First-principles data

We ran r2SCAN+rVV10 on monoclinic Ga2NAs (Cm, monoclinic) and found that its DOS within ~0.4 eV of EF is 0.055 states/eV per atom.
We ran rev-vdW-DF2 on Mo3ReS8 (Imm2) (+0.75% uniaxial strain along [100]) and found that its DOS within ~0.4 eV of EF is 0.254 states/eV per atom, its energy difference ΔE with respect to the unstrained lattice is 0.588 meV atom⁻¹ and its applied uniaxial stress (σ > 0 for tension) is 1.120 GPa.